First-principles data

[r2SCAN on HSE06 geometries] ordered Hf0.5Zr0.5O2 (Pc, no. 7), fluorine–lanthanum complex (F_O–La_Zr), polar orthorhombic phase, Hf and Zr in alternate (001) planes, charge -1, spin 1/2, on the O site with 1 Hf and 2 Zr at a mean 2.11 Å, about C1 symmetry, nucleus: Zr with 6 O at 2.11 to 2.42 Å and 1 F at 2.17 Å, with the most spin (remark: hardly checked against measurements for such a metal; this charge is never the stable one; the orbital term is left out, and may be large; the isotropic part lacks core polarization; in a test radical the isotropic part was over 25% off the all-electron value): axial ⁹¹Zr hyperfine coupling b (A∥ = a + 2b) = -10.4 MHz
[PBEsol on HSE06 geometries] baddeleyite (zirconium dioxide), niobium–vacancy complex (Nb_Zr–V_O), charge -2, spin 1/2, on the O site with 4 Zr at a mean 2.21 Å, about C1 symmetry, nucleus: Zr with 6 O at 2.08 to 2.26 Å, 3.2 Å from the atom with the most spin (remark: hardly checked against measurements for such a metal; the isotropic part lacks core polarization): axial ⁹¹Zr hyperfine coupling b (A∥ = a + 2b) = 0.56 MHz